Computed values

Compound, Method, Result
the gas-phase protolysis Ga(CH3)3 + CH3SH → Ga(CH3S)(CH3)2 + CH4, ωB97X-D3(BJ), "d(Ga-C) for the reacting bond of reactant 1 1.97 Å; Mayer bond order of the reacting Ga-C bond in the first reactant 1.03; first reactant's Hirshfeld charge on gallium 0.52 e; length of the hydrogen–sulfur bond that reacts in the second reactant 1.34 Å; H-S Mayer BO (reacting bond, reactant 2) 0.98"
gas-phase ligand-exchange reaction GaH2(C2H5) + SiH4 → GaH3 + SiH3CH2CH3, ωB97X-D3(BJ), "d(Ga-C) for the reacting bond of reactant 1 1.97 Å; Mayer bond order of the reacting Ga-C bond in the first reactant 1.01; first reactant's Hirshfeld charge on gallium 0.42 e; length of the silicon–hydrogen bond that reacts in the second reactant 1.48 Å; Si-H Mayer BO (reacting bond, reactant 2) 0.96; Hirshfeld (stockholder) charge of silicon in the second reactant 0.29 e"